First-principles data

UMo2Ir9 (R-3m) by DFT (r2SCAN) -> crystallographic density Dx 19.87 g/cm3, energy above the lowest-energy combination of other phases 55 meV/atom, cohesive energy 7.14 eV per atom, density of states at the Fermi level 0.70 per eV per atom
RbKBe2As2 (P-3m1) by r2SCAN+rVV10 -> crystallographic density Dx 3.49 g/cm3, energy above the lowest-energy combination of other phases 38 meV/atom, cohesive energy 3.13 eV per atom
tungstic oxide (P2₁/c, no. 14) by r2SCAN+D4 -> crystallographic density Dx 7.41 g/cm3; vs measured: WO3 (triclinic, P-1): density = 7.16 g/cm³
F₅ISi (Cm, no. 8) by r2SCAN+D4 -> crystallographic density Dx 3.11 g/cm3, energy above the lowest-energy combination of other phases 130 meV/atom
Ca₄Fe₂Hg₃O₁₀ (R3̄m, no. 166) by DFT-PBEsol -> crystallographic density Dx 6.01 g/cm3
NaO₅RbTi₂ (Cm, no. 8) by r2SCAN+rVV10 -> crystallographic density Dx 3.43 g/cm3, energy above the lowest-energy combination of other phases 69 meV/atom, cohesive energy 5.78 eV per atom
CrTiO3 (P-1) by r2SCAN+rVV10 -> crystallographic density Dx 4.92 g/cm3, cohesive energy 6.28 eV per atom
LiLa2BiI6 (Cm) by r2SCAN+D4 -> crystallographic density Dx 5.12 g/cm3
C₃Li₅S₂ (P3̄m1, no. 164) by DFT-PBE -> crystallographic density Dx 1.56 g/cm3, cohesive energy 4.50 eV per atom, density of states at the Fermi level 0.24 per eV per atom
thulium orthophosphate (I4₁/amd, no. 141) by DFT (r2SCAN) -> crystallographic density Dx 6.37 g/cm3, energy above the lowest-energy combination of other phases -187 meV/atom
FeF4 (Cmce) by r2SCAN+U -> crystallographic density Dx 3.49 g/cm3, energy above the lowest-energy combination of other phases 29 meV/atom
GeH₂P (C2, no. 5) by DFT (r2SCAN) -> crystallographic density Dx 2.35 g/cm3, energy above the lowest-energy combination of other phases 79 meV/atom, cohesive energy 2.93 eV per atom